monoclinic TiMnI4 (C2/m) by r²SCAN+U+rVV10 → E_f -0.9 eV atom⁻¹
tetragonal AlLiS2 (P41212) by r²SCAN → E_f -1.4 eV atom⁻¹
rhombohedral W2Li3N4 (R-3m) by r²SCAN → E_f -0.8 eV atom⁻¹
monoclinic MoNbI8 (Cc) by r²SCAN+rVV10 → E_f -0.4 eV atom⁻¹